DFT results

crystal; space group; case; method; result
TlSb₂I₃; C2/m, no. 12; (203) facet; r2SCAN+rVV10; surface formation energy 0.18 J/m^2
SrAgAl4Si2; R-3m; (11-20) surface; DFT-r2SCAN; E_vac − E_F 3.80 eV